Simulation summary

Ag at the coherently matched interface of an h-BN bilayer with Cu(111), 1 solute per 0.66 nm², 1:1 surface unit cell match, twist angle 0°, BN strain 0.7% and 0.7% by rev-vdW-DF2 (remark: not checked against measurements; an idealized interface, with no sites tried inside the BN) → segregation energy at the preferred site with respect to the substitutional position in bulk Cu (negative = exothermic) -0.43 eV
Cl at the Σ7 twist grain boundary on the (111) plane of fcc Cu, 1 solute atom per 1.16 nm² by DFT (r2SCAN) (remark: this method missed its lab check) → segregation energy at the preferred site with respect to the substitutional position in bulk Cu (negative = exothermic) -0.61 eV